SiBrI2 on Si-terminated hexagonal MoSi2(10-11) by rev-vdW-DF2 (remark: the surface itself rearranges) => shortest bond from adsorbate Si to surface Si 2.37 Å, shortest bond from adsorbate I to surface Si 2.88 Å, shortest bond from adsorbate I to surface Mo 2.91 Å, Br-Si bond length within the adsorbate 2.25 Å, longest Si-I bond length within the adsorbate 2.69 Å
SiBr2 adsorbed on Si-terminated C49-TiSi2(021) (axes a < c < b) by rev-vdW-DF2 (remark: some starts fell apart, so it may be short-lived) => shortest bond from adsorbate Si to surface Si 2.39 Å, longest Br-Si bond length within the adsorbate 2.28 Å